Computed values

Calculations on monoclinic Al₈As₇Sb (Pm) (-1.2% [010] uniaxial strain) with DFT-LDA (remark: doubtful) yield a CBM effective mass of 0.14 m_0.

With DFT (PBE), we obtain for hexagonal Cd₂SeTe (P6̄m2) a ρ_calc of 6.730 g/cm3, an avg. NN distance rNN of 2.959 Å, a lattice parameter a of 4.202 Å, a cell length c of 6.960 Å and a mean bond length between the Cd site and its 7 nearest neighbours of 3.030 Å.

Calculations on rocksalt ZrN with LDA (VWN) yield a DOS within ~0.2 eV of EF of 0.327 states/eV per atom and a Fermi-surface average of vF of 10.35 10⁵ m/s.

With PBE+U, we obtain for hexagonal AlMnCu₂O₅ (P6₃/mmc) a ΔHf of -1.8 eV/atom.

Calculations on tetragonal KLiF₂ (P4/mmm) with DFT (PBEsol) yield a V/N of 15 Å³ per atom.

With RPBE, we obtain for a sheet of BP (remark: without LO-TO splitting) a highest Γ-point phonon frequency of 951 cm-1.

Calculations on an ultrathin sheet of Sn₅S₉Se (+2% equibiaxial in-plane strain) with DFT (PBE) yield a hole conductivity effective mass (directional harmonic mean) of 0.472 m_0.

With GFN1-xTB (tight binding), we obtain for trigonal AlGa₃As₃Sb (P3m1) ((101̄0) biaxial strain, ε∥ = +2.4%, ε⊥ = 0) a strain energy per atom of 11.60 meV per atom and a mean in-plane normal stress in the tension-positive convention of 2.994 GPa.

With DFT (PBEsol), we obtain for monoclinic PdPtTe₄ (C2/m) (under biaxial strain of -0.8% in the (001) plane) a DOS within ~0.2 eV of EF of 0.451 states/eV per atom, a strain energy per atom of 0.982 meV per atom and a mean in-plane normal stress in the tension-positive convention of -0.836 GPa.

With GLLB-SC, we obtain for monoclinic TiCl₄ (P2/c) (lattice fixed to that of ZrCl₄) (remark: doubtful) a CBM effective mass of 6.73 m_0.

Calculations on B2NP (P3m1) (-1% biaxial strain in the (11-20) plane) with PET-MAD-S 1.6 (machine-learned potential) yield a lowest optical phonon frequency at Γ (imaginary shown as negative) of 297.4 cm-1.

With r2SCAN meta-GGA, we obtain for orthorhombic ZrLaNO₂ (I2₁2₁2₁) (lattice fixed to that of LaTiNO₂) a CBM effective mass of 0.62 m_0.

Calculations on orthorhombic GeSi₃O₈ (Pmmm) with DFT-LDA yield a calculated minimum direct band gap of 3.865 eV.

With GFN1-xTB (tight binding), we obtain for GaAs (+0.8% [110] uniaxial strain) a lowest optical phonon frequency at Γ (imaginary shown as negative) of 209.7 cm-1.

Calculations on monoclinic HfGeSi₂O₈ (C2) with SevenNet-l3i5+D3(BJ) (machine-learned potential) yield a bulk modulus B of 11 GPa.

Calculations on monoclinic Si₂GeO₆ (C2) (under biaxial strain of +1.5% in the (001) plane) with revPBE+D3(BJ) yield a calculated band-gap energy of 4.6 eV.

Calculations on orthorhombic VTaO₅ (Cmcm) with DFT (PBE) yield a ρ_calc of 4.509 g/cm3, an avg. NN distance rNN of 1.827 Å, a lattice parameter a of 7.080 Å, a b-axis length of 9.067 Å, a cell length c of 7.156 Å and a mean bond length between the V site and its 5 nearest neighbours of 1.795 Å.

Calculations on tetragonal SnNiSrH (P4/nmm) (under biaxial strain of +1.2% in the (100) plane) with PET-OMat-S (machine-learned potential) yield a strain energy per atom of 1.158 meV per atom and a mean in-plane normal stress in the tension-positive convention of 0.688 GPa.

Calculations on monoclinic Hf₄S₅Te₃ (Cm) with DFT (PBEsol) yield a ΔHf of -1.3 eV/atom.

Calculations on hexagonal TiSiC₂ (P6₃mc) with DFT (PBE) yield a ΔHf of -0.1 eV/atom.

Calculations on cubic Cd₃ZnSe₄ (P4̄3m) with PBEsol+D3(BJ) yield a calculated band-gap energy of 0.7 eV.

Calculations on monoclinic Zn₂SeTe (P2) with Stillinger-Weber (force field) (remark: doubtful: it relaxed to a cell whose proportions differ from the given one's by over 8%; without LO-TO splitting) yield a highest Γ-point phonon frequency of 293 cm-1.

With DFT (PBE), we obtain for rhombohedral Pb₅C₃Ge₂ (R3m) (external pressure of 2 GPa) a relative volume variation of -4.361 %.

With PBE+U, we obtain for Zn2SSe (P-4m2) a calculated band-gap energy of 1.8 eV.